Simulation summary

When the Mössbauer hyperfine parameters of 193Ir in Cs2 Ir1 Na2 O4 (space group C2/m) is calculated with DFT (r2SCAN), the average isomer shift relative to Ir metal is 1.76 mm/s. We ran DFT (r2SCAN) on Au4 Ir3 La8 Pd1 (space group R3̄m) and found that its shortest La–Ir bond length is 2.90 Å, its shortest La–Pd bond length is 2.99 Å and its shortest La–Au bond length is 3.11 Å.